Computed values

HISS run on oxygen vacancy (V_O) in the vicinity of the SiO2/Si(110) interface, d = 3.4 Å from interface 2 into a-SiO2, local coordination 2 × Si (remark: one site in one model; shallow levels aren't counted) finished: stable charge q for E_V ≤ E_F ≤ E_C of Si = 0.00 e
HISS run on regular Si-Si bond with 2 added H atoms near the Si4O5N2/Si(001) interface, depth in a-Si4O5N2 = 0.1 Å, relative to interface 2 (remark: one site in one model; shallow levels aren't counted) finished: stable charge q for E_V ≤ E_F ≤ E_C of Si = 0.00 e
DFT-r2SCAN run on O vacancy near the interface of HfO2/SiO2 on Si(001) (model 2), 1.0 Å into a-SiO2 from interface 3, where SiO2 meets HfO2 (second interface), site with 2 bonds to Si (remark: one site in one model; shallow levels aren't counted) finished: stable charge q for E_V ≤ E_F ≤ E_C of Si = 0.00 e
DFT-r2SCAN run on interstitial hydrogen near the Al2O3/Si(001) heterointerface, 0.0 Å into the amorphous Al2O3 from interface 2, the lower (001) face of Si against Al2O3, bonded to 1 Si at charge +1, bonded to 1 Si at charge -1 (remark: one site in one model; shallow levels aren't counted) finished: stable charge q for E_V ≤ E_F ≤ E_C of Si = -1 e